Calculated properties

At the OFR2 level, spinel CdGa2O4 (space group Fd-3m) (at 4 GPa) shows a mean atomic volume of 11.2 Å^3/atom. At the r²SCAN-L level, rhombohedral CaCrF₆ (space group R-3) shows a net spin moment of 0.25 μ_B/atom. According to DFT (PBEsol), tetragonal CaPtRhSi₂ (space group I-4m2) has an enthalpy of formation of -0.99 eV atom⁻¹. At the DFT (PBEsol) level, Mn2Pd4InBi (space group R-3m) shows a mean atomic volume of 16.5 Å^3/atom. According to HSE06 hybrid DFT, trigonal Mg₃S₂Se₄Zn₃ (space group P3m1) has an electron band mass of 0.18 m₀. According to DFT (PBEsol), trigonal Co₃Pt₂ (space group P-3m1) (+1.5% biaxial strain in the (0001) plane, other dimensions held) (remark: doubtful) has a net spin moment of 1.10 μ_B/atom. According to DFT (PBEsol), TaRuP (space group Pnma) has an enthalpy of formation of -0.85 eV atom⁻¹. At the DFT (PBEsol) level, tetragonal ordered In₄.₅Ga₀.₅Pb (space group P4/mmm) shows a lowest zone-center optical phonon frequency (negative if imaginary) of 13.28 cm-1. At the DFT (PBEsol) level, orthorhombic CaOSe₂Si (space group P2₁2₁2₁) shows a lowest zone-center optical phonon frequency (negative if imaginary) of 43.49 cm-1. According to GFN1-xTB (tight binding), rhombohedral Ge₇Si₄Sn₃ (space group R3m) (R3m order with 29% unlike pairs) has a mean atomic volume of 25.1 Å^3/atom. According to rev-vdW-DF2, monoclinic F₈HfSn₂ (space group C2/m) (+0.75% biaxial strain in the (001) plane) has a strain energy of 0.193 meV/atom and an average in-plane stress (σxx + σyy)/2 (tensile > 0) of 0.429 GPa. According to rVV10, hexagonal F₄O₂Os (space group P6₁) (+1% biaxial strain in the (0001) plane) has a strain energy of 0.329 meV/atom and an average in-plane stress (σxx + σyy)/2 (tensile > 0) of 0.385 GPa.